DFT results

## MgPb2SSe2 in P-3m1, no. 164
DFT-LDA results
hole conductivity effective mass (directional harmonic mean): 0.158 mₑ